DFT results

With RPBE//r2SCAN+rVV10, we obtain for the removal of one surface atom as InH(g) on InP (110) surface, bare before adsorption, with 4.1 × 10¹⁴ H atoms/cm² adsorbed (periodic surface cell, 1.47 nm² in area) (remark: not checked against measurements; an upper bound) a ΔE$_{removal}$ at the most favorable site found, with any ligands drawn from the surface of 2.85 eV.
Calculations on RuCp2 adsorbed on a free sheet of graphene (coverage 0.77 per nm², intact) with r2SCAN+rVV10 yield a surface preparation energy (distortion to the adsorption geometry) of 0.00 eV, an E(adsorbate in adsorbed geometry) − E(relaxed free adsorbate) of 0.00 eV, an interaction energy between the distorted adsorbate and distorted surface of -0.48 eV and a non-local van der Waals contribution to the adsorption energy of -0.35 eV.
Calculations on a free-standing HfO$_{2}$ slab (parent phase: monoclinic P21/c, orientation: (110), cation layers: 8) (1 O replaced by 2 F apiece on each surface per 38 Å² cell) with r2SCAN+rVV10 (remark: not checked against measurements) yield an average cation Bader charge in cation layer 1 from the surface (averaged over both surfaces) of 2.64 e, an average cation Bader charge in cation layer 2 from the surface (averaged over both surfaces) of 2.66 e, an average cation Bader charge in cation layer 3 from the surface (averaged over both surfaces) of 2.65 e and an average cation Bader charge in cation layer 4 from the surface (averaged over both surfaces) of 2.65 e.
Calculations on H at an interstitial site in amorphous In-Ga oxide (In:Ga = 1:5 at. ratio) (charge +1 (hydroxyl), O–Ga bond lengths 1.94 and 2.02 Å, H to next O 2.08 Å) with DFT (r2SCAN) (remark: a learned potential made the glass; this method's wavenumbers just missed their lab check) yield a harmonic vibrational frequency of the O-H stretch of 3605 cm^-1, an oxygen–hydrogen bond length of 0.974 Å and a Bader net charge on hydrogen of 0.61 e.
With DFT (r2SCAN), we obtain for a rhodium-for-silicon substitution in β-Si$_{3}$N$_{4}$ [P6$_{3}$/m, #176] (μ$_{tot}$(q = 0) = 1 μB, μ$_{tot}$(q = -1) = 2 μB) (remark: such energies were too low in their lab check) an E$_{em}$ for electron capture at q = 0 (vertical, if radiative) of 2.60 eV, a vertical optical ionization energy, electron to the conduction band, initial charge state -1 of 3.92 eV, a vertical PL energy, valence band hole captured by the defect at q = -1 of 1.07 eV and an E$_{abs}$ for hole photoemission to the valence band from q = 0 (vertical) of 2.39 eV.
Calculations on H at an interstitial site in amorphous Ga-Zn oxide (Ga:Zn = 1:5 at. ratio) (150-atom supercell, sample 6) with HISS + transition-state theory with r2SCAN prefactors (remark: a learned potential made the glass; the activation energy is too high, to judge by measurements) yield an activation energy of the defect's diffusivity at charge +1, 100 to 400 °C of 1.51 eV and a log10 of the diffusion pre-exponential factor D$_{0}$ in cm²/s, charge state +1, 100 to 400 °C of -1.5.
Calculations on substitutional Mg at a site 3.1 Å below the W(100) surface with RPBE on rescaled rev-vdW-DF2 geometries (remark: the same calculation in rev-vdW-DF2 missed its lab check on pure metals) yield a Mg_W defect formation energy with chemical potentials from solid Mg and solid W of 1.22 eV and a segregation energy ΔE$_{seg}$ referenced to a like site 4.6 Å beneath the surface (negative values favour this site) of -0.44 eV.
With ωB97M-V//ωB97X-D3(BJ), we obtain for gaseous MoCp2Me2 (name: bis(cyclopentadienyl)dimethylmolybdenum) a Mo 4d contribution to the orbital from which the electron is removed in vertical ionisation of 76 %, a C 2p contribution to the orbital from which the electron is removed in vertical ionisation of 18 % and a root-mean-square orbital radius r$_{rms}$ of the electron removed by vertical ionization of 1.6 Å.